crystal  space group  system  theory  remark  result  expt.
HfCr2N  Cm, monoclinic  -  r2SCAN  doubtful  volume 13.5 Å³/atom  -
Pd6Se  R-3m, rhombohedral  +2% uniaxial strain along [1-100]  r2SCAN  -  energy relative to the unstrained cell 0.004 meV/atom; uniaxial stress, positive in tension 0.012 GPa  -
MnRuBr6  C2/m, monoclinic  -  LDA  -  net moment 0.75 μB/atom  -
V2S3Se  P3m1, trigonal  on the lattice of Cr2S3Se  LDA (VWN)  -  net moment 0.00 μB/atom  -
BiNbO4  I4_1/amd, tetragonal  -  r2SCAN  -  elastic constant C13 87.94 GPa; elastic constant C33 239.2 GPa; elastic constant C44 26.95 GPa; Poisson's ratio (Hill average) 0.372; longitudinal speed of sound in a polycrystal 5.166 km/s; transverse speed of sound in a polycrystal 2.335 km/s  -
Pb2AlNbO6  Fm-3m, cubic  -  r2SCAN  doubtful  mean electron mass 0.67 m_e  -
Ag6SeO6  R-3, rhombohedral  -  r2SCAN  -  lattice constant a 9.758 Å; lattice constant c 6.480 Å; density 7.666 g/cm³; mean distance to the nearest neighbour 1.994 Å; shortest distance from O to its first shell of neighbours 1.839 Å; longest distance from O to its first shell of neighbours 1.839 Å  -
NbW4CrN6  P-6m2, hexagonal  no spin  r2SCAN  -  lattice constant a 2.858 Å; lattice constant c 16.93 Å; density 13.37 g/cm³; mean distance to the nearest neighbour 2.156 Å  -
Mo2NbTe6  C2/m, monoclinic  on the lattice of Mo2VTe6  TM  -  calculated band gap 0.00 eV  -
Au6InAl  P4/mmm, tetragonal  on the lattice of Pt6InAl  HSE12s  -  calculated band gap 0.00 eV  -
CdTiO3  Pmc2_1, orthorhombic  -  r2SCAN  -  energy of formation -2.55 eV/atom  CdTiO3 (hexagonal, R-3): formation enthalpy -1186.6 kJ/mol (298 K)
TaCoNi2  Amm2  +1.5% biaxial strain in the (001) plane  r2SCAN  -  density of states within about 0.2 eV of the Fermi level 0.403 states/eV per atom; energy relative to the unstrained cell 7.188 meV/atom; mean in-plane stress, positive in tension 6.387 GPa  -
GaAl3P2As2  Cmm2, orthorhombic  -  HSE06  -  lattice constant a 7.878 Å; lattice constant b 7.879 Å; lattice constant c 5.573 Å; density 3.480 g/cm³; mean distance to the nearest neighbour 2.398 Å  -
gamma-MgH2  Pbcn, orthorhombic  -  HSE06  -  calculated band gap 4.73 eV  -
Pb4CaTe5  R-3m, rhombohedral  -  B1WC  -  calculated smallest direct gap 1.548 eV  -
SbS  P-3m1  +1% biaxial strain in the (0001) plane  rVV10  -  volume 26.6 Å³/atom  -